At the DFT (PBEsol) level, tin lead oxide (Sn<sub>9</sub>Pb<sub>3</sub>O<sub>16</sub>) in No. 21 shows a transverse speed of sound in a polycrystal of 1.469 km/s and an elastic Debye temperature of 190.1 K.

According to MACE-MPA-0 (machine-learned potential), Pd3PtS4 in Fmmm has a transverse speed of sound in a polycrystal of 1.875 km/s and an elastic Debye temperature of 235.4 K.

According to SevenNet-0 (machine-learned potential), HfPbGeSiO<sub>8</sub> in No. 2 has a transverse speed of sound in a polycrystal of 3.430 km/s and an elastic Debye temperature of 511.0 K.

At the GFN1-xTB (tight binding) level, ScInGa<sub>2</sub>Al<sub>4</sub>P<sub>8</sub> in No. 6 shows a transverse speed of sound in a polycrystal of 2.932 km/s and an elastic Debye temperature of 349.1 K.